DFT results

[harmonic transition-state theory on RPBE//rev-vdW-DF2] Al(CH3)Cl(a) → AlCl(a) + CH3(a) on the copper (111) surface: log10 of the forward rate constant in s⁻¹ at 200 °C = 2.9, log10 of the forward rate constant in s⁻¹ at 300 °C = 4.5, log10 of the forward rate constant in s⁻¹ at 400 °C = 5.6, log10 of the reverse rate constant in s⁻¹ at 300 °C, per site at unit coverages = 10.4
[HSE06 on r2SCAN geometries] InGaZnO4 in a low-density amorphous state at 5.53 g/cm³, O atom (bonded to 1 In, 1 Ga and 1 Zn; 2.92 Å from the defect) at an O vacancy (charge +2; the missing O was bonded to 2 In, 1 Ga and 1 Zn; nearest metals Zn at 2.2 Å, In at 2.5 Å, In at 2.6 Å, Ga at 3.0 Å and Ga at 3.3 Å) (remark: such values missed their lab check; a learned potential made the glass; includes a lasting rearrangement of the glass): C_Q(¹⁷O) = 5.81 MHz
[rev-vdW-DF2] the reaction Ru(tmm)(CO)3(g) + 4 (CH3)2NNH2(g) → Ru(s) + 4 CH3NCH2(g) + 4 HCN(g) + 3 CO(g) + 7 H2(g), tmm: trimethylenemethane (remark: this method missed its lab check, putting depositions too far uphill): reaction energy without zero-point or thermal corrections = 9.69 eV, ΔG at 200 °C with each gas at 1 bar = -1.44 eV, ΔG at 300 °C with each gas at 1 bar = -3.31 eV, ΔG at 400 °C with each gas at 1 bar = -5.19 eV
[r2SCAN with HSE06 band edges] cuprite red copper oxide, B-for-O substitution, μi = μi(pure element) for every species (remark: not checked against measurements): E_form (EF at midgap) = 3.22 eV, stable charge state q at midgap EF = 0.00 e
[DFT-r2SCAN] iridium in Fm-3m, iridium vacancy at the unstable stacking fault (USF) on (111) for a slip vector of 1/6[11-2] (remark: not checked against measurements): ΔE_seg (site adjacent to the fault plane, nearest position, negative = segregation favored) = -0.129 eV
[DFT-r2SCAN] amorphous In-Ga oxide (In:Ga = 1:2), Ga atom (bonded to 5 O; 3.39 Å from the defect) at interstitial H (charge -1; as a hydroxyl; nearest metals In at 2.6 Å, In at 2.8 Å, Ga at 2.9 Å, Ga at 3.0 Å and Ga at 3.4 Å) (remark: not checked against measurements; a learned potential made the glass; metals trap two of the electrons, and in HSE06 such forms are almost never as stable as charge +1; without the cell's charged background, about 0.2 eV higher per unit of positive charge; with the core hole its sign may differ): initial-state ΔBE(Ga 1s) vs. the Ga mean in the defect-free film = 0.16 eV, initial-state Ga 1s core-level shift (CLS) from the same atom's binding energy in the pristine structure = 0.00 eV
[ωB97M-V//ωB97X-D3(BJ)] fragmentation pathway [HfF2Cl]⁺ → HfFCl + [F]⁺ (gas phase) (remark: not checked against measurements): D(0 K) = 16.18 eV
[PBE0-D3(BJ) on r2SCAN+rVV10 geometries] hydrogenated amorphous silicon nitride (SiN:H) with 20% H (modelled as Si44N62H26), reaction Si-N + H2S → Si-SH + H-N of one molecule with one Si-N bond, at one 1.75 Å bond picked as typical, with the attacked Si bonded to 4 N, and the leaving N to 3 Si at angles of 112° and 124° to the bond (remark: not checked against measurements; the glass is a bond-switching model): energy of the pre-reaction complex relative to the gas-phase molecule and the bare glass = 0.55 eV
[RPBE//rev-vdW-DF2] O atom adsorbed on Mo(110) at a F precoverage of 10.7 nm⁻², simulation cell of 1.12 nm² in the surface plane (remark: the same calculation in rev-vdW-DF2 missed its lab check on clean surfaces; the layer has a lower arrangement that the search missed): ΔE_form (ref. H2O(g) and H2(g)) = -1.12 eV, adsorption energy relative to that on the clean surface (positive = destabilized) = 0.28 eV
[RPBE//rev-vdW-DF2] surface reaction SiH2(ads) → SiH(ads) + H(ads) on ScSi(010) with mixed Sc/Si termination (c < a < b) (remark: not checked against measurements; the program warned about an electronic state): reaction energy with each species adsorbed separately = -0.50 eV
[r2SCAN on r2SCAN+rVV10 geometries] Pca2_1 HfO2 (011) slab in vacuum (8 cation layers), polar c axis, 1 NH substituting for O per face in a 37 Å² surface cell (remark: not checked against measurements; includes the effect of the field from its faces' net charge; it may have no barrier to the lower form; only metastable): area-normalized excess energy ΔE/2A (average of both faces, relative to the crystal and free NH3 and H2O at 0 K) = 2.358 J m⁻², total energy referenced to the monoclinic (P21/c) bulk crystal and isolated NH3 and H2O at T = 0 K = 744.8 meV per cation
[PBEsol ΔSCF on HSE06 geometries] Al2O3 on Al0.25Ga0.75N(0001), Al atom (bonded to 3 O at 1.75 to 1.85 Å and 1 Al at 2.66 Å; 1.7 Å from the defect's centre; 4.6 Å into the amorphous Al2O3 from the interface at the Ga face (0001) of Al0.25Ga0.75N) at an O vacancy (charge 0; 4.8 Å into the amorphous Al2O3 from the interface at the Ga face (0001) of Al0.25Ga0.75N) in a stack (remark: atoms' shifts narrowly missed their lab check; one small model of the interface; the glass has partly ordered; atoms move off their sites; the frozen core made Al's shifts 12% off in test molecules; includes this model's interface dipole): Al 2p binding energy minus its average over interior sites of the Al0.25Ga0.75N without the defect = 0.25 eV, initial-state Al 2p CLS vs. the mean line of the defect-free Al0.25Ga0.75N interior = 0.05 eV, ΔEB(Al 2p), final-state component, referred to the average line inside the Al0.25Ga0.75N in the defect-free structure = 0.20 eV
[DFT-HSE06] CuAu-ordered GaAlAs2 in P-4m2, B on As's site, an ordered alloy: dNN(B–Al) at q = 0 = 2.09 Å, displacement of B from the lattice site in charge state 0 = 0.06 Å, dNN(B–Al) at q = -1 = 2.10 Å, displacement of B from the lattice site in charge state -1 = 0.05 Å, dNN(B–Ga) at q = -2 = 2.08 Å, displacement of B from the lattice site in charge state -2 = 0.02 Å
[r2SCAN-D4//ωB97X-D3(BJ)] reaction ZrOI(g) + e⁻ → ZrI⁻(g) + O(g) (remark: not checked against measurements): reaction threshold energy from thermochemistry at 0 K = 6.82 eV
[DFT-PBEsol] rutile TiO2 with 1 Ge for Ti in 8 formula units, stress-free, space group C2/m, the ideal rutile cell's axes a ≤ b (remark: not checked against measurements): unit cell parameter a = 4.576 Å, b = 4.576 Å, c lattice parameter = 2.936 Å, cell volume per formula unit = 30.74 Å3, largest absolute difference between a cell angle and 90° = 0.3 °
[DFT-r2SCAN] a-InGaZnO (In:Ga:Zn = 1:3:6), O atom (bonded to 1 In, 1 Ga and 2 Zn; 3.53 Å from the defect) at interstitial H (charge -1; as H on metal; nearest metals Zn at 1.6 Å, Zn at 1.7 Å, Ga at 2.3 Å, Zn at 2.8 Å and In at 3.1 Å) (remark: such values missed their lab check; a learned potential made the glass; usually not the lowest form at this charge; the sign means little, as η is near 1): C_Q(¹⁷O) = 2.78 MHz, EFG asymmetry parameter η = 0.91
[DFT-r2SCAN] a-Ga-Zn-O (cation ratio Ga:Zn = 5:1), O atom (bonded to 3 Ga; to 2 Ga and 1 Zn without the defect; 3.00 Å from the defect) at interstitial H (charge -1; as H on metal; nearest metals Ga at 1.5 Å, Ga at 1.8 Å, Ga at 3.0 Å, Ga at 3.1 Å and Ga at 3.2 Å) (remark: not checked against measurements; a learned potential made the glass; usually not the lowest form at this charge; without the cell's charged background, about 0.2 eV higher per unit of positive charge; with the core hole its sign may differ): initial-state ΔBE(O 1s) vs. the O mean in the defect-free film = 0.11 eV, initial-state O 1s core-level shift (CLS) from the same atom's binding energy in the pristine structure = 0.07 eV
[RPBE ΔSCF on r2SCAN+rVV10 geometries] bare TiN(100), C atom (bonded to H, C and N; 4.3 Å above the adsorbate-free surface's top heavy atom) of intact adsorbed imidazole, coverage 0.86 per nm² (remark: not checked against measurements; the hole is probably overscreened in this small cell; a charge-transfer final state, so the main line may lie higher): core-level C 1s binding-energy shift (relative to C bonded to H, C and N in gaseous imidazole, 1.37 and 1.37 Å from its heavy neighbours, after adding the adsorbate-free surface's work function) = -2.14 eV
[r2SCAN-D4/SMD//B3LYP-D4] the aqueous oxidation of the In-P bond of In(OH)2(H2O)-PH2 (a cluster model of InP) by Cl2, 3 further explicit waters, etchant at 1 mol/L, multistep oxidation (remark: this method missed its lab check; includes the metal's uptake of water; the metal may hold too few waters): Gibbs free energy of association of the separated reactants into the reactant complex at 25 °C = -3.9 kJ/mol, Gibbs energy of the intermediate relative to the separated reactants (with the bond whole and no new group other than water on the metal after the oxidant has split, 25 °C) = -237.4 kJ/mol, Gibbs free energy of TS2 (In–P bond cleavage) relative to the separated reactants at 25 °C = -226.8 kJ/mol, product-complex free energy at 25 °C, referenced to the free reactants = -358.2 kJ/mol
[r2SCAN with semicore states] am-In2O3, In atom (bonded to 6 O at 2.12 to 2.37 Å), melt-quench model no. 1, without defects (remark: such values missed their lab check, which had only other elements; a learned potential made the glass): ¹¹⁵In NQCC (C_Q) = -175 MHz
[LAK] C15 TaBe2, at the r2SCAN equilibrium geometry: resistivity–mean free path product, constant-λ approximation = 15.5 ×10⁻¹⁶ Ω m²
[HSE06 on r2SCAN geometries] a-InGaZnO (In:Ga:Zn = 2:1:1), Ga atom (bonded to 5 O at 1.88 to 2.19 Å), melt-quench model no. 5, without defects (remark: such values missed their lab check; a learned potential made the glass): nuclear quadrupole coupling constant C_Q of ⁷¹Ga = 10.8 MHz
[rev-vdW-DF2] NH2-covered Si-terminated Mo3Si(110), simulation cell of 1.35 nm² in the surface plane (remark: not checked against measurements; the surface itself rearranges): mean formation energy per adsorbate at 11.8 per nm², against NH3(g) and H2(g) = -0.37 eV, mean formation energy per adsorbate at 14.8 per nm², against NH3(g) and H2(g) = -0.11 eV
[RPBE on rescaled r2SCAN geometries] Ta in Im-3m, interstitial F, most stable site, F next to 6 Ta, F taken from HF with release of H2 (remark: not checked against measurements): solution energy without ZPE correction = 1.70 eV, dissolution energy with r2SCAN zero-point correction = 1.65 eV